First-principles data

Task: estimate the PET-OMat-S (machine-learned potential) result for Ru2Co5Ni (space group I4/mmm).
Answer: arithmetic mean of the Voigt and Reuss shear moduli 104.4 GPa, Hill-averaged Young's modulus 253.1 GPa, C11 324.1 GPa, C12 13.45 GPa, C13 107.6 GPa and C33 215.7 GPa

Task: estimate the PBEsol result for NaLuTe2 (space group R-3m, rhombohedral).
Answer: arithmetic mean of the Voigt and Reuss shear moduli 20.70 GPa, Hill-averaged Young's modulus 51.42 GPa, C11 70.86 GPa, C12 18.41 GPa and C13 19.51 GPa

Q: What does r2SCAN give for CsLiTeBr4Cl2 (space group C2, monoclinic)?
A: The arithmetic mean of the Voigt and Reuss shear moduli is 4.43 GPa, the Hill-averaged Young's modulus is 11.82 GPa, the Poisson's ratio (Voigt–Reuss–Hill average) is 0.335, the longitudinal wave velocity of the polycrystalline aggregate is 2.328 km s⁻¹ and the polycrystalline transverse sound velocity is 1.161 km s⁻¹.

Task: estimate the PBEsol result for Ga7PAs4Sb2 (space group R3m, rhombohedral).
Answer: arithmetic mean of the Voigt and Reuss shear moduli 37.75 GPa, Hill-averaged Young's modulus 94.58 GPa, C11 118.6 GPa, C12 39.80 GPa, C13 31.62 GPa and C33 130.9 GPa

Task: estimate the MACE-MPA-0 (machine-learned potential) result for Ni4Cu3In3 (space group P2/m).
Answer: arithmetic mean of the Voigt and Reuss shear moduli 33.48 GPa, Hill-averaged Young's modulus 90.56 GPa, Poisson's ratio (Voigt–Reuss–Hill average) 0.353, longitudinal wave velocity of the polycrystalline aggregate 4.247 km s⁻¹, polycrystalline transverse sound velocity 2.026 km s⁻¹ and Debye temperature from elastic constants 271.1 K

Task: estimate the PET-OMat-S (machine-learned potential) result for ZrRh4Au4 (space group I4/mmm, tetragonal).
Answer: arithmetic mean of the Voigt and Reuss shear moduli 69.75 GPa, Hill-averaged Young's modulus 185.6 GPa, C11 274.0 GPa, C12 124.4 GPa, C13 153.1 GPa and C33 236.5 GPa

Q: What does PET-OMAD-S (machine-learned potential) give for LiVOsSn (space group F-43m, cubic)?
A: The arithmetic mean of the Voigt and Reuss shear moduli is 45.90 GPa, the Hill-averaged Young's modulus is 126.1 GPa, the C11 is 208.7 GPa, the C12 is 144.8 GPa, the C44 is 58.50 GPa and the Poisson's ratio (Voigt–Reuss–Hill average) is 0.373.

Q: What does PBEsol give for Rb2GeH5F (space group I4mm, tetragonal) (on the lattice of Rb2SiH5F)?
A: The arithmetic mean of the Voigt and Reuss shear moduli is 9.58 GPa, the Hill-averaged Young's modulus is 24.83 GPa, the C11 is 37.97 GPa, the C12 is 14.17 GPa and the C13 is 13.41 GPa.

Q: What does GFN1-xTB (tight binding) give for Al4NPAs2 (space group P3m1, trigonal)?
A: The arithmetic mean of the Voigt and Reuss shear moduli is 27.06 GPa, the Hill-averaged Young's modulus is 72.18 GPa, the C11 is 114.5 GPa, the C12 is 58.92 GPa, the C13 is 43.05 GPa and the C33 is 132.6 GPa.

Q: What does PBEsol give for K3SiTe3 (space group C2/m, monoclinic)?
A: The arithmetic mean of the Voigt and Reuss shear moduli is 9.11 GPa, the Hill-averaged Young's modulus is 22.85 GPa, the Poisson's ratio (Voigt–Reuss–Hill average) is 0.255, the longitudinal wave velocity of the polycrystalline aggregate is 2.836 km s⁻¹ and the polycrystalline transverse sound velocity is 1.627 km s⁻¹.

Task: estimate the PET-OMAD-S (machine-learned potential) result for In4NP2As (space group Pm, monoclinic).
Answer: arithmetic mean of the Voigt and Reuss shear moduli 28.60 GPa, Hill-averaged Young's modulus 75.57 GPa, Poisson's ratio (Voigt–Reuss–Hill average) 0.321, HV (empirical estimate) 4.319 GPa, longitudinal wave velocity of the polycrystalline aggregate 4.460 km s⁻¹ and polycrystalline transverse sound velocity 2.289 km s⁻¹

Task: estimate the SevenNet-l3i5 (machine-learned potential) result for EuIr2Sb2 (space group I4/mmm, tetragonal).
Answer: arithmetic mean of the Voigt and Reuss shear moduli 14.24 GPa, Hill-averaged Young's modulus 40.17 GPa, C11 110.1 GPa, C12 69.28 GPa, C13 64.64 GPa and C33 77.17 GPa